- trigonal MgSc₃GeN₅ [P3m1]: r²SCAN calculated density 4.30 g cm⁻³, E_hull (compound itself excluded from the hull) 125 meV/atom, atomization energy per atom 5.64 eV per atom
- CoSn2Si2 [Pmmn]: r²SCAN calculated density 6.39 g cm⁻³, E_hull (compound itself excluded from the hull) 122 meV/atom, atomization energy per atom 4.24 eV per atom, DOS at the Fermi level 0.41 per eV per atom
- Ta3Te5 [P21/m]: r2SCAN+rVV10 calculated density 8.46 g cm⁻³, E_hull (compound itself excluded from the hull) 52 meV/atom, atomization energy per atom 5.06 eV per atom, DOS at the Fermi level 0.38 per eV per atom
- Co2Pd3Be4 [I4/mmm]: r²SCAN calculated density 8.20 g cm⁻³, E_hull (compound itself excluded from the hull) 26 meV/atom, atomization energy per atom 4.52 eV per atom, DOS at the Fermi level 0.36 per eV per atom